Simulation summary

formula; system; method; remark; total intrinsic atomic orbital charge on the outer waters [e]
[Ni(NH₂OH)₂(H₂O)₄]2+ (solvent: water); "octahedral, triplet, ligand bound by 2 amine N, protonated at O on N ×2; ligand, in any protonation state: hydroxylamine"; ωB97M-V/SMD//B3LYP-D4 with 12 explicit outer waters; -; 0.45
[Mn(H₂PO₄)(H₂O)₅]⁺ in aqueous solution; "octahedral, sextet, ligand bound by 1 phosphoryl O, protonated at phosphoryl O ×2; ligand, in any protonation state: phosphate"; ωB97M-V/SMD//B3LYP-D4 with 12 explicit outer waters; -; 0.41
[SiO(H₂SiO₄)(H₃SiO₄)(OH)]²⁻ dianion in the aqueous phase; "tetrahedral, singlet, ligand bound by 2 O, protonated at O ×5; ligand, in any protonation state: silicate"; ωB97M-V/SMD//B3LYP-D4 with 12 explicit outer waters; -; -0.30
PdCl₂(OH)(H₂O)⁻ (aq); square planar, spin multiplicity 1; ωB97M-V/SMD//B3LYP-D4 with 12 explicit outer waters; -; -0.19
[Cd(C₆H₄N₃)(H₂O)₅]⁺ in aqueous solution; "octahedral, singlet, ligand bound by 1 ring N; ligand, in any protonation state: benzotriazole"; ωB97M-V/SMD//B3LYP-D4 with 12 explicit outer waters; -; 0.31
TeO(HO₂)₂(OH)₃⁻ (aq); "octahedral, singlet, ligand bound by 2 O, protonated at O ×2; ligand, in any protonation state: peroxide"; ωB97M-V/SMD//B3LYP-D4 with 12 explicit outer waters; -; -0.14
aqueous [Cu(C4H4O4)(H2O)5]; "octahedral, doublet, ligand bound by 1 carboxyl O; ligand, in any protonation state: succinate"; ωB97M-V/SMD//B3LYP-D4 with 12 explicit outer waters; -; 0.09
[Ce(SO₄)(H₂O)₇]⁺ in aqueous solution; "dodecahedral, doublet, ligand bound by 1 sulfuryl O; ligand, in any protonation state: sulfate"; ωB97M-V/SMD//B3LYP-D4 with 12 explicit outer waters; -; 0.34
aqueous [SnF(OH)(H₂O)₂] complex; sawhorse geometry, spin singlet; ωB97M-V/SMD//B3LYP-D4 with 12 explicit outer waters; -; -0.04
[Fe(C₂H₃O₂)(H₂O)₅]⁺ in aqueous solution; "octahedral, quintet, ligand bound by 1 carboxyl O; ligand, in any protonation state: acetate"; ωB97M-V/SMD//B3LYP-D4 with 12 explicit outer waters; -; 0.31
aqueous [PdCl3(OH)]²⁻; square planar, singlet; ωB97M-V/SMD//B3LYP-D4 with 12 explicit outer waters; -; -0.45
aqueous [Ti(C4H4O6)(OH)2(H2O)2]; "octahedral, singlet, ligand bound by 1 alcohol O and 1 carboxyl O, protonated at alcohol O and carboxyl O; ligand, in any protonation state: L-tartrate"; ωB97M-V/SMD//B3LYP-D4 with 12 explicit outer waters; -; 0.14
[Fe(NH₃)₃(OH)(H₂O)₂]2+ (solvent: water); octahedrally coordinated, sextet spin state; ωB97M-V/SMD//B3LYP-D4 with 12 explicit outer waters; -; 0.28
Cu(C₆H₅O₂)(OH)⁻ (aq); "linear, singlet, ligand bound by 1 phenolic O, protonated at phenolic O; ligand, in any protonation state: catecholate"; ωB97M-V/SMD//B3LYP-D4 with 12 explicit outer waters; -; -0.38
aqueous [Cu(C2H4NO2)(H2O)3]⁺; "square pyramidal, doublet, ligand bound by 1 O on N and 1 carbonyl O, protonated at amide N; ligand, in any protonation state: acetohydroxamate"; ωB97M-V/SMD//B3LYP-D4 with 12 explicit outer waters; -; 0.31
aqueous [Zn(C₄H₄O₄)(H₂O)₅] complex; "octahedral, singlet, ligand bound by 1 carboxyl O; ligand, in any protonation state: succinate"; ωB97M-V/SMD//B3LYP-D4 with 12 explicit outer waters; -; 0.05
aqueous [MoO₂(C₆H₅O)(OH)(H₂O)₂] complex; "octahedral, singlet, ligand bound by 1 phenolic O; ligand, in any protonation state: phenolate"; ωB97M-V/SMD//B3LYP-D4 with 12 explicit outer waters; -; 0.16
aqueous [Cu(C₃H₄N₂)(OH)] complex; "linear, singlet, ligand bound by 1 ring N, protonated at ring N; ligand, in any protonation state: pyrazole"; ωB97M-V/SMD//B3LYP-D4 with 12 explicit outer waters; -; -0.12
[Sr(H₂PO₄)(H₂O)₇]⁺ in aqueous solution; "square antiprismatic, singlet, ligand bound by 1 phosphoryl O, protonated at phosphoryl O ×2; ligand, in any protonation state: phosphate"; ωB97M-V/SMD//B3LYP-D4 with 12 explicit outer waters; -; 0.49
[Ce(HO₂)₂(H₂O)₅]2+ (solvent: water); "tricapped trigonal prismatic, singlet, ligand bound by 2 O and 2 OH, protonated at coordinated O ×2; ligand, in any protonation state: peroxide"; ωB97M-V/SMD//B3LYP-D4 with 12 explicit outer waters; -; 0.73
[Cu(H₂PO₄)(H₂O)₄]⁺ in aqueous solution; "square pyramidal, doublet, ligand bound by 1 phosphoryl O, protonated at phosphoryl O ×2; ligand, in any protonation state: phosphate"; ωB97M-V/SMD//B3LYP-D4 with 12 explicit outer waters; -; 0.47
[Sc(NO₃)(H₂O)₅]2+ (solvent: water); "pentagonal bipyramidal, singlet, ligand bound by 2 O; ligand, in any protonation state: nitrate"; ωB97M-V/SMD//B3LYP-D4 with 12 explicit outer waters; a species may have a lower form; 0.79
[Mn(C₃H₄N₂)(H₂O)₅]2+ (solvent: water); "octahedral, sextet, ligand bound by 1 ring N, protonated at ring N; ligand, in any protonation state: imidazole"; ωB97M-V/SMD//B3LYP-D4 with 12 explicit outer waters; -; 0.45
B(HPO₄)(OH)₂⁻ (aq); "trigonal planar, singlet, ligand bound by 1 phosphoryl O, protonated at phosphoryl O; ligand, in any protonation state: phosphate"; ωB97M-V/SMD//B3LYP-D4 with 12 explicit outer waters; -; -0.19